First-principles data

In₄AuSb₅ (Imm2, #44) by rev-vdW-DF2 → E_form 0.0 eV per atom
In2SnSe5 (P1) by hybrid DFT (HSE06) → minimum optical phonon frequency ω_min at the Γ point (imaginary modes negative) 31.50 cm-1
CuAlSeTe (I212121) by hybrid DFT (HSE06) → computed VBM–CBM gap 1.9 eV
BaSrAuP (F-43m) by hybrid DFT (HSE06) → E_form -0.9 eV per atom
Fr2NbSeI3Cl2 (Cm) by DFT (r2SCAN) → E_form -1.5 eV per atom
RbFeF6 (R-3m), on the lattice of RbRuF6 by hybrid DFT (HSE06) → largest local magnetic moment (spin contribution) 2.626 Bohr magnetons
WPt₂ (Cmcm, #63) by MS2 → computed VBM–CBM gap 0.0 eV
In₃BP₃Sb (Amm2, #38) by AM05 → computed min. direct gap 0.308 eV